Calculated properties

formula; case; method; remark; integrated IR absorption intensity per cell, polarised along the surface normal [km/mol]
(101) surface of α-cristobalite SiO2 with 4.9 Q³ silanols/nm²; "band of the O-H stretch of weakly hydrogen-bonded OH bonded to Si (the lower in wavenumber of 2 such; one mode per cell) at the reacting site after the step Mg-O-H* + HfCl4 → Mg-O-HfCl3* + HCl (earlier: MgCp2 binds at O-H and loses Cp as CpH, then H2O replaces the grafted group's Cp with OH, releasing CpH), 1.6 nm² per periodic cell"; rev-vdW-DF2; "not checked against measurements; the product may have lower forms"; 230